Calculated properties

formula & case & functional & remark & Hf 4f7/2 BE shift from Hf with 4 bonded Cl neighbors in HfCl$_4$ vapor [eV] & initial-state part of BE(Hf 4f7/2) − BE(4f7/2 of Hf bonded to 4 Cl in HfCl$_4$ gas) [eV] & Hf 4f7/2 final-state shift (screening part only) vs. Hf bonded to 4 Cl in HfCl$_4$(g) [eV] \\
\hline
GaN(10-10), with one F on each top Ga and one H on each top N & Hf atom (in Cl4Hf; bonded to 4 Cl, and to 2 F of the surface) of reacted HfCl4 (turned into Cl4FHf (with F from the slab, on F and Ga)), coverage 1.01 per nm² & r2SCAN ΔSCF on r2SCAN+rVV10 geometries & not checked against measurements; other products may be lower; less sure for a transition metal in a compound & -1.22 & -0.33 & -0.89 \\